Computed values

clean (0001) surface of β-Si3N4, Ta atom (bonded to 5 N, and to N of the surface) of intact adsorbed Ta(NMe2)5, at a coverage of 0.67/nm² by r2SCAN ΔSCF on r2SCAN+rVV10 geometries (remark: not checked against measurements; the surface is metastable, as it has a lower form; at best metastable, as a reacted form is lower; less sure, as electrons probably drifted into a level that the hole pulls down; less sure for a transition metal in a compound) => Ta 4f7/2 CLS relative to Ta with 5 N neighbors in gaseous Ta(N(CH3)2)5 2.04 eV, final-state (screening) part of the Ta 4f7/2 shift (relative to Ta bonded to 5 N in gaseous Ta(NMe2)5) -1.16 eV
amorphous In-Zn-O with In:Zn = 2:1, O atom (bonded to 2 In and 2 Zn; 2.80 Å from the defect) at interstitial H (charge -1; as H on metal; nearest metals In at 1.8 Å, In at 2.0 Å, Zn at 2.9 Å, Zn at 3.1 Å and In at 3.4 Å) by LAK on r2SCAN geometries (remark: such values missed their lab check; a learned potential made the glass; usually not the lowest form at this charge) => electric quadrupole coupling constant C_Q of the O-17 nucleus 2.45 MHz
rock salt magnesium monoxide, titanium–scandium complex (TiMg–ScMg), charge-state-specific ground-state geometry by HSE06 (remark: the pair may not be bound; not checked against measurements) => (2+/+) thermodynamic transition level above the valence band edge 4.33 eV, ∂(ε(+2/+1) − E_VBM)/∂P -4 meV/GPa, pressure coefficient of the depth of the (+2/+1) charge transition level below the conduction band edge 69 meV/GPa
diamond cubic elemental silicon, silicon–platinum complex (Si_i–Pt_Si), net spin moment: 1 μB for charge +1, 0 μB for charge 0 by DD-r2SCAN (remark: it has rearranged away from the named sites; such values missed their lab check) => Eem^vert (e⁻ capture, initial q = +1) 1.02 eV, optical ionization energy (vertical) for hole detrapping from charge +1 0.13 eV
MoTe2 (2H polytype, P63/mmc) containing 5.4×10²⁰ V atoms per cm³ on 4.17% of its Mo lattice sites, non-SOC calculation, bulk layered phase, ordered array of charge-neutral dopants, undoped lattice constants from r2SCAN+rVV10 by r2SCAN on r2SCAN+rVV10 geometries (remark: not checked against measurements) => Fermi-surface band velocity as a fraction of the undoped band's, corrected for folding by the dopant superlattice 0.85, band-unfolding weight on the Fermi surface 72 %, proportion of the band's wavefunction weight on V sites at E = EF 10 %, fraction of the band on the replaced host atom prior to doping, at the Fermi surface 2.9 %
clean In0.5Ga0.5As(110) slab, S atom (bonded to H and C, and to Ga of the surface) of intact adsorbed EtSH, at a coverage of 0.69/nm² by HSE06 ΔSCF on r2SCAN+rVV10 geometries (remark: not checked against measurements; the alloy is an ordered stand-in) => S 2p3/2 core-level shift relative to S bonded to H and C in gas-phase ethanethiol -0.67 eV
non-crystalline In–Ga–Zn oxide with [In]:[Ga]:[Zn] = 3:2:1, O atom (bonded to 2 In and 2 Zn; 3.30 Å from the defect) at interstitial H (charge -1; as a hydroxyl; nearest metals In at 2.6 Å, Zn at 2.6 Å, In at 2.7 Å, Ga at 2.8 Å and Ga at 3.0 Å) by LAK on r2SCAN geometries (remark: such values missed their lab check; a learned potential made the glass; it may ionize in a larger cell; metals trap two of the electrons, and in HSE06 such forms are almost never as stable as charge +1) => electric quadrupole coupling constant C_Q of the O-17 nucleus 2.87 MHz
a shorted capacitor of polar (Pca21) Hf0.5Zr0.5O2 (001) between O-ended RuO2(100) electrodes, 8 cation planes thick, ordered alloy, rutile RuO2 strained to fit the film, abrupt single-domain model, polarization counted from cubic fluorite, with 1/2 N added for each outermost cation at its top interface, polarized toward the top interface, planes counted from the interface that the polarization points away from by r2SCAN+rVV10 (remark: not checked against measurements) => layer-projected DOS at the Fermi energy, cation layer 1 0.052 per eV per cation, layer-projected DOS at the Fermi energy, cation layer 2 0.0033 per eV per cation, layer-projected DOS at the Fermi energy, cation layer 3 0.00044 per eV per cation, layer-projected DOS at the Fermi energy, cation layer 4 3.3e-05 per eV per cation, layer-projected DOS at the Fermi energy, cation layer 5 1.8e-05 per eV per cation, layer-projected DOS at the Fermi energy, cation layer 6 0.00016 per eV per cation
non-crystalline In–Ga–Zn oxide with [In]:[Ga]:[Zn] = 3:1:1, O atom (neighbours In at 2.09 Å (which has 6 O), In at 2.21 Å (5 O), In at 2.22 Å (6 O), Zn at 2.37 Å (5 O); 2.62 Å from the defect) at an O vacancy with one H 2.2 Å away (charge -1; as H on metal; the missing O was bonded to 2 In and 1 Zn; the metals nearest to the vacant site are In at 1.6 Å, Zn at 1.7 Å, In at 2.4 Å, Ga at 3.3 Å and In at 3.5 Å) by HSE06 on r2SCAN geometries (remark: such values missed their lab check; a learned potential made the glass; it may ionize in a larger cell; metals trap two of the electrons, and in HSE06 such forms are almost never as stable as charge +1; the sign means little, as η is near 1) => electric quadrupole coupling constant C_Q of the O-17 nucleus -3.51 MHz, electric field gradient asymmetry parameter 0.93
β-gallium sesquioxide, strontium incorporated on the gallium sublattice (SrGa), 6-fold O-coordinated Ga site, mean distance 2.00 Å, total magnetic moment 1 μB for q = +2 and 2 μB for q = +1 by DD-r2SCAN (remark: the same atoms are lower as another defect; the spin is unsure; may be a broken-symmetry spin state; the carrier's state changes on the way, so the curve is extrapolated; from an extrapolated curve; such barriers missed their lab check, and real ones can be far lower) => Eb,n (classical, CC diagram, q = +2 before capture) 1.65 eV
the aqueous cleavage of the Si-O bond of Si(CH(CH3)2)(OH)2-OSiH3 (a cluster model of a low-k film or a silane's monolayer) by water (helped by H3PO4), 3 further explicit waters, etchant at 1 mol/L, associative path by LC-ωPBE-D3(BJ)/SMD//B3LYP-D4 (remark: this method missed its lab check) => G(product complex) − G(separated reactants) at 25 °C 38.7 kJ/mol
monoclinic HfO2 [P21/c], Sc on Hf's site next to interstitial Cu, net spin 0 μB at charge +2 and 1 μB at charge +1 by r²SCAN (remark: this method missed its lab check) => (2+/+) thermodynamic transition level above the valence band edge 0.57 eV, (2+/+) thermodynamic transition level below the conduction band edge 4.01 eV
InAlP2 [P-4m2], interstitial B by r2SCAN with HSE06 band edges (remark: a charge may not be stable; a lower state may be missing; a further charge may be stable) => lower limit of the stable charge states -2 e
amorphous In-Zn-O with In:Zn = 1:5, O atom (bonded to 4 Zn at 1.92 to 2.16 Å), no defects, quench #3 by HSE06 on r2SCAN geometries (remark: such values missed their lab check; a learned potential made the glass) => electric quadrupole coupling constant C_Q of the O-17 nucleus 2.79 MHz
amorphous Ga-Zn-O with Ga:Zn = 1:1, O atom (bonded to 2 Ga and 1 Zn at 1.82 to 2.01 Å), no defects, quench #3 by r²SCAN (remark: such values missed their lab check; a learned potential made the glass) => electric quadrupole coupling constant C_Q of the O-17 nucleus 5.78 MHz, electric field gradient asymmetry parameter 0.55
a free-standing (101) film of 6 cation layers cut from tetragonal (P42/nmc) ZrO2, indexed on a 3.6 × 3.6 × 5.2 Å cell, bare, doped with 2 Y for Zr and 1 O vacancy per 45 Å² cell, dopants in the outermost cation layer by r2SCAN+rVV10 (remark: not checked against measurements) => average change in bond vectors upon doping, cation layer 1 counted from the surface near the dopants 0.48 Å, average change in bond vectors upon doping, cation layer 2 counted from the surface near the dopants 0.25 Å, average change in bond vectors upon doping, cation layer 3 counted from the surface near the dopants 0.07 Å, average change in bond vectors upon doping, cation layer 4 counted from the surface near the dopants 0.02 Å, average change in bond vectors upon doping, cation layer 5 counted from the surface near the dopants 0.02 Å, average change in bond vectors upon doping, cation layer 6 counted from the surface near the dopants 0.05 Å
hydroxylated α-Al2O3(0001) with a bridging OH density of 15.3 nm⁻², band of the bend of OH bonded to two Al and Zn (the 3rd highest in wavenumber of 3 such; 2 modes per cell) at the reacting site after the step O-SiMe3* + ZnEt2 → O-ZnEt* + SiMe3Et (earlier: SiMe3(NMe2) binds at O-H and loses NMe2 as HNMe2), slab model with a cell area of 1.4 nm² by rev-vdW-DF2 (remark: not checked against measurements; the product may have lower forms) => IR intensity per cell from the dynamic dipole normal to the surface 67 km/mol
non-crystalline In–Ga–Zn oxide with [In]:[Ga]:[Zn] = 1:2:1, O atom (of a hydroxyl; neighbours Zn at 1.93 Å (which has 6 O), Zn at 2.02 Å (5 O); H at 0.967 Å; 0.97 Å from the defect) at interstitial H (charge -1; as a hydroxyl; nearest metals Zn at 2.3 Å, Zn at 2.4 Å, Zn at 2.6 Å, Ga at 2.8 Å and Ga at 3.5 Å) by LAK ΔSCF on r2SCAN geometries (remark: a learned potential made the glass; metals trap two of the electrons, and in HSE06 such forms are almost never as stable as charge +1; includes a lasting rearrangement of the glass; without the cell's charged background, about 0.2 eV higher per unit of positive charge) => oxygen 1s core-level binding energy minus its mean value in the film without defects 0.93 eV
Ga_Si defect near the interface of SiO2 with the polar faces of Al0.25Ga0.75N, depth 5.8 Å in a-SiO2 from interface 2 with the N face (000-1) of Al0.25Ga0.75N, site with 4 O neighbours by TASK (remark: one site in one model; a metastable level in HSE06; the same calculation in HSE06 missed its lab check) => 0/-1 CTL relative to the Al0.25Ga0.75N VBM 0.14 eV
pristine (110) surface of rutile SnO2, ordered monolayer of the alcohol C10H5F17O (R-OH → RO* + H*, R = 1H,1H,2H,2H-perfluorodecyl, H* on a surface anion), grafting density 2.33 molecules/nm², 1 per simulation cell by r2SCAN+rVV10 on rev-vdW-DF2 geometries (remark: this kind of calculation missed its lab check; sensitive to the slab's thickness; such changes were mostly too negative) => surface-dipole contribution to the work function change on coating (vacuum-level step, no band bending) -0.30 eV
amorphous In-Ga-O with In:Ga = 1:5, O atom (bonded to 1 In and 2 Ga; 2.98 Å from the defect) at interstitial H (charge +1; as a hydroxyl; nearest metals Ga at 2.4 Å, Ga at 2.5 Å, Ga at 2.9 Å, In at 3.0 Å and Ga at 3.1 Å) by r²SCAN (remark: not checked against measurements; a learned potential made the glass; includes a lasting rearrangement of the glass; without the cell's charged background, about 0.2 eV higher per unit of positive charge; with the core hole its sign may differ) => initial-state O 1s core-level binding energy shift relative to the O average in the defect-free film 0.22 eV, O 1s binding energy shift in the initial-state approximation, relative to the same atom without the defect 0.22 eV
amorphous Ga-Zn-O with Ga:Zn = 1:2, O atom (neighbours Ga at 1.88 Å (which has 5 O), Zn at 1.97 Å (4 O), Zn at 1.98 Å (3 O), Zn at 1.98 Å (3 O); 2.61 Å from the defect) at an O vacancy (charge 0; the missing O was bonded to 1 Ga and 2 Zn; nearest metals Ga at 1.5 Å, Zn at 1.5 Å, Zn at 2.1 Å, Ga at 3.2 Å and Zn at 3.4 Å) by r²SCAN (remark: such values missed their lab check; a learned potential made the glass) => electric quadrupole coupling constant C_Q of the O-17 nucleus 3.09 MHz, electric field gradient asymmetry parameter 0.46
polar orthorhombic Hf0.5Zr0.5O2 (space group 29) with a cation-site Ce fraction of 12.5%, (001) film with εxx = εyy = 0% in the film plane, one Hf14Zr14Ce4O64 SQS supercell, all polar units switched together via the tetragonal phase by r2SCAN+rVV10 => average volume per cation in the transition-state structure 34.50 Å3, theoretical Eg (at the transition state) 2.50 eV
tungsten silicide [I4/mmm], Be_i migration by r²SCAN => q_Bader(Be) at the transition state 1.38 e, Be magnetic moment at the saddle point 0 μB, defect relaxation volume in the saddle-point configuration 14.1 Å3, closest Be-W contact in the saddle-point configuration 2.03 Å, closest Be-Si contact in the saddle-point configuration 2.07 Å